Calculated properties

Q: What does r²SCAN + spin-orbit coupling give for electrons in GaAlF6 in R-3?
A: The highest power factor over relaxation time (300 K) is 3.2 ×10¹⁰ W/(m K² s), the highest power factor over relaxation time (600 K) is 8.8 ×10¹⁰ W/(m K² s) and the highest power factor over relaxation time (900 K) is 16 ×10¹⁰ W/(m K² s).

Q: What does r²SCAN+rVV10 give for Cd4SeS3 in R3m, rhombohedral?
A: The nearest neighbours (Cd–S) is 2.53 Å and the nearest neighbours (Cd–Se) is 2.61 Å.

Q: What does r²SCAN + spin-orbit coupling give for electrons in Ca5MgSe6 in C2/m?
A: The Seebeck coefficient at 600 K (doping 1e+18 per cm³) is -588 μV/K, the Seebeck coefficient at 600 K (doping 1e+19 per cm³) is -391 μV/K, the Seebeck coefficient at 600 K (doping 1e+20 per cm³) is -201 μV/K and the Seebeck coefficient at 600 K (doping 1e+21 per cm³) is -57 μV/K.

Task: estimate the r²SCAN+rVV10 result for In4HgP4S in R3m, rhombohedral.
Answer: isochoric specific heat at 298 K 0.278 J/(g K)

Task: estimate the r²SCAN+rVV10 result for Mg2Sr2Sb3 in C2/m, monoclinic.
Answer: vibrational free energy (50 K) 24 meV/atom, vibrational free energy (100 K) 18 meV/atom, vibrational free energy (200 K) -6 meV/atom, vibrational free energy (298 K) -42 meV/atom, vibrational free energy (600 K) -195 meV/atom and vibrational free energy (1000 K) -458 meV/atom

Task: estimate the r²SCAN + spin-orbit coupling result for 3R-MoSeS in R3m (remark: The undoped crystal's own electrons and holes change the coefficient by 10 μV/K or more up to 10¹⁸ per cm³ at 900 K, and the second set's often at heavier doping and lower temperature too. Those values hang on the gap, and on giving electrons and holes the same relaxation time. r2SCAN usually makes a gap too narrow. HSE06 gives these bands a gap of 1.34 eV).
Answer: undoped conductivity over relaxation time (a, 600 K) 0.0010 ×10¹⁸ per Ω m s, undoped conductivity over relaxation time (a, 900 K) 0.041 ×10¹⁸ per Ω m s, undoped conductivity over relaxation time (c, 600 K) 0.00082 ×10¹⁸ per Ω m s and undoped conductivity over relaxation time (c, 900 K) 0.032 ×10¹⁸ per Ω m s

Q: What does r²SCAN + spin-orbit coupling give for holes in BaSr3Ca2Mo2O12 in R3m?
A: The Seebeck coefficient at 300 K (doping 1e+18 per cm³) is 741 μV/K, the Seebeck coefficient at 300 K (doping 1e+19 per cm³) is 543 μV/K, the Seebeck coefficient at 300 K (doping 1e+20 per cm³) is 346 μV/K and the Seebeck coefficient at 300 K (doping 1e+21 per cm³) is 158 μV/K.

Task: estimate the r²SCAN + spin-orbit coupling result for SnMgCu2Te4 in I-42m, tetragonal (remark: The undoped crystal's own electrons and holes change the coefficient by 10 μV/K or more up to 10¹⁹ per cm³ at 600 K and up to 10²⁰ at 900 K, and the second set's often at heavier doping and lower temperature too. Those values, of which some even have their sign reversed, hang on the gap, and on giving electrons and holes the same relaxation time. r2SCAN usually makes a gap too narrow. HSE06 gives these bands a gap of 0.75 eV).
Answer: undoped Seebeck coefficient (300 K) -177 μV/K, undoped Seebeck coefficient (600 K) -78 μV/K and undoped Seebeck coefficient (900 K) -28 μV/K

Task: estimate the r²SCAN result for ZrNa2Si4O11 in C2/c, monoclinic (remark: has imaginary modes).
Answer: most imaginary phonon frequency -37 cm-1, highest phonon frequency 1185 cm-1 and highest longitudinal phonon frequency at gamma 1185 cm-1

Task: estimate the r²SCAN result for Zn2MgO3 in Cc, monoclinic.
Answer: band edge's slope at 300 K (valence edge at a fixed lattice) 0.27 meV/K, band edge's zero point shift (valence edge at a fixed lattice) 199 meV and band edge's shift at 300 K (valence edge at a fixed lattice) 245 meV

Q: What does r²SCAN give for Bi4Pd4Zr3 in I-42m, tetragonal (for T = 600 K)?
A: The frequency below which heat is carried (50%) is 32 cm-1 and the frequency below which heat is carried (90%) is 69 cm-1.

Q: What does r²SCAN+rVV10 give for haydeeite (Cu3MgO6H6Cl2)?
A: The mean phonon frequency (Cu) is 199 cm-1, the mean phonon frequency (Mg) is 308 cm-1, the mean phonon frequency (O) is 468 cm-1, the mean phonon frequency (H) is 1669 cm-1 and the mean phonon frequency (Cl) is 140 cm-1.